Simulation summary

| Crystal | Space group | Theory | Result |
|---|---|---|---|
| monoclinic YCm₃(PO₄)₄ | Cm, #8 | r2SCAN | M_tot 7 μB per formula unit; magnetisation μ0M 0.27 T |
| monoclinic InCmCl₆ | C2, #5 | r²SCAN+rVV10 | M_tot 7 μB per formula unit; magnetisation μ0M 0.35 T |
| monoclinic ScCmCl₆ | C2, #5 | r²SCAN+rVV10 | M_tot 7 μB per formula unit; magnetisation μ0M 0.36 T |
| Li3CmAs2 | P-3m1 | r2SCAN | M_tot 7 μB per formula unit; magnetisation μ0M 0.75 T |
| triclinic CmCl₅ | P-1, #2 | r²SCAN+rVV10 | M_tot 0.00 μB per formula unit |
| rhombohedral YCmO₄ | R-3m, #166 | r2SCAN | M_tot 5 μB per formula unit; magnetisation μ0M 0.75 T; degree of spin polarisation at the Fermi energy 100 % |
| orthorhombic Cm(SO₄)F | Pnma, #62 | r2SCAN | M_tot 0.00 μB per formula unit |
| monoclinic YCm₅N₆ | C2/m, #12 | r2SCAN | M_tot 34.98 μB per formula unit; magnetisation μ0M 2.16 T; degree of spin polarisation at the Fermi energy 61 % |
| rhombohedral FrCmS₂ | R-3m, #166 | r²SCAN+rVV10 | M_tot 0.00 μB per formula unit |
| orthorhombic Sr₃Mn₂CmO₈ | Amm2, #38 | r²SCAN+U | M_tot 0.00 μB per formula unit; degree of spin polarisation at the Fermi energy 100 % |
| monoclinic NaCm₂F₈ | C2/m, #12 | r2SCAN | M_tot 13 μB per formula unit; magnetisation μ0M 1.00 T; degree of spin polarisation at the Fermi energy 100 % |
| tetragonal Cm₂GeMoO₈ | I-4, #82 | r2SCAN | M_tot 0.00 μB per formula unit |
| LiCmMo2O8 | I-4 | r2SCAN | M_tot 0.00 μB per formula unit |
| CmAsO4 | I41/a | r2SCAN | M_tot 0.00 μB per formula unit |
| Ag3CmS3 | R-3 | r2SCAN | M_tot 0.00 μB per formula unit |
| orthorhombic LaCm₃O₄Cl₄ | Amm2, #38 | r2SCAN | M_tot 0.00 μB per formula unit |